Computed values

## ScPdPtZn (I-4m2)
r2SCAN results
calculated energy gap including spin-orbit interaction: 0.00 eV

## CaAu2GaGe (P4/nmm)
r2SCAN results
calculated energy gap including spin-orbit interaction: 0.00 eV

## Pd3AuP8 (R-3)
r2SCAN results
calculated energy gap including spin-orbit interaction: 0.00 eV

## BaYbZn2Sn2 (P-3m1)
r2SCAN results
calculated energy gap including spin-orbit interaction: 0.00 eV

## Hf2NiAu3 (P4mm)
r2SCAN results
calculated energy gap including spin-orbit interaction: 0.00 eV

## ZnGa14Sn (P4/mmm)
r2SCAN results
calculated energy gap including spin-orbit interaction: 0.00 eV

## Tl3Mn2HfSe6 (C2/m)
r2SCAN+rVV10 results
calculated energy gap including spin-orbit interaction: 0.00 eV

## Ta2WSeS5 (Cm)
r2SCAN+rVV10 results
calculated energy gap including spin-orbit interaction: 0.00 eV

## La4AlSn8 (Pmm2)
r2SCAN results
calculated energy gap including spin-orbit interaction: 0.00 eV

## Ni9Al2Sb (P4/mmm)
r2SCAN results
calculated energy gap including spin-orbit interaction: 0.00 eV

## BaPdPtBi2 (P2_1/m)
HSE06 results
calculated energy gap including spin-orbit interaction: 0.00 eV

## Cu5Au6Ge (Cmmm)
r2SCAN results
calculated energy gap including spin-orbit interaction: 0.00 eV